1. Y2CI2 [R-3m]: r2SCAN+rVV10 average in-plane me* 0.37 mₑ
2. AsI2LaMg [P3m1, trigonal]: r2SCAN+rVV10 average in-plane me* 0.78 mₑ